Computed values

r2SCAN gives cubic Pd7Zn [Fm-3m] a mean atomic volume of 15 Å3/atom. r2SCAN predicts that the (21-30) surface plane of hexagonal MnFeGa [P63/mmc] has a WF of 4.5 eV. r2SCAN gives trigonal K2LiMnH6 [P-3m1] a B_0 of 18 GPa. r2SCAN+DMFT at 600 K with a fixed double counting, paramagnetic predicts that NbVCr [Imma] has a calculated paramagnetic-phase band gap from dynamical mean-field theory of 0.0 eV, a m*/m_band (DMFT) of 1.18, a DMFT electronic specific heat coefficient per formula unit of 3.8 mJ/(mol K²), a largest instantaneous local magnetic moment along one axis from DMFT of 1.95 μ_B and a maximum single-axis long-lived local moment of the paramagnetic phase from DMFT of 0.08 μ_B. r2SCAN predicts that CuVO3 [C2/c] has an optical permittivity ε_opt of 11.07. HSE06 gives tetragonal NaI3O8 [P-4] a calculated band gap of 4.7 eV. r2SCAN predicts that orthorhombic Mn13Fe3 [Amm2] has a calculated density of 6.79 g/cm3, a decomposition energy ΔE_d (compound minus competing phases) of 45 meV atom⁻¹, an E_coh of 3.45 eV atom⁻¹ and a density of states at the Fermi level of 0.65 per eV per atom. r2SCAN gives TiZn2 Laves phase a shear elastic modulus of 78.7 GPa and a Young's modulus E of 193 GPa. r2SCAN predicts that dehydrated hemimorphite (Zn4Si2O7(OH)2) has a calculated density of 3.33 g/cm3, a decomposition energy ΔE_d (compound minus competing phases) of 28 meV atom⁻¹ and an E_coh of 4.69 eV atom⁻¹. r2SCAN gives Fe7Pt [Im-3m] a calculated density of 9.84 g/cm3, a decomposition energy ΔE_d (compound minus competing phases) of 9 meV atom⁻¹, an E_coh of 4.91 eV atom⁻¹ and a density of states at the Fermi level of 0.33 per eV per atom. r2SCAN predicts that the (111) surface plane of cubic Ti2TaSn [Fm-3m] has a surface energy σ of 2.0 J m-2. PBEsol predicts that trigonal VCrGeC [P-3m1] has a B_0 of 210 GPa. r2SCAN predicts that hexagonal Tb3Rh2Cd3 [P-62m] (remark: 4f moments left out) has a total magnetic moment per atom of 0.0 Bohr magnetons per atom. r2SCAN gives tetragonal MgAl2SiN4 [I-42m] a calculated density of 3.21 g/cm3, a decomposition energy ΔE_d (compound minus competing phases) of 43 meV atom⁻¹ and an E_coh of 5.55 eV atom⁻¹. r2SCAN gives Li2CaSiS4 [I-42m] an enthalpy of formation of -1.5 eV atom⁻¹. r2SCAN predicts that Li2HgGeSe2S2 [C2] has a shear elastic modulus of 18 GPa and a Young's modulus E of 46 GPa. HSE06 gives trigonal ordered ZnSe0.2S0.8 [P3m1] a calculated band gap of 2.8 eV. r2SCAN predicts that the (10-12) surface plane of hexagonal CaZnSn [P63/mmc] has a surface energy σ of 0.7 J m-2. r2SCAN gives tetragonal Fe7Ga [I4/mmm] a mean linear thermal expansion coefficient at room temperature within the full quasi-harmonic approximation (r2SCAN) of 13.7 ×10⁻⁶ K⁻¹ and a r²SCAN fraction of the positive part of CTE(300 K) compensated by modes with γ_i < 0 of 0.00 %. HSE06 gives orthorhombic CaVO3 a calculated band gap of 1.7 eV. r2SCAN predicts that cubic Co9S8 [Fm-3m] has a B_0 of 116 GPa. HSE06 gives monoclinic Cu2Ga2Te3Se [C2] a calculated E_g^dir of 1.27 eV. rev-vdW-DF2 gives AlAsSe3 [Cmc21] a mean atomic volume of 23 Å3/atom. r2SCAN gives cubic Ti3V [Fm-3m] a site magnetic moment (max.) of 2.25 μ_B, a μ_0M_s of 0.04 T and an abs((N_↑ − N_↓)/(N_↑ + N_↓)) at E_F of 40 %.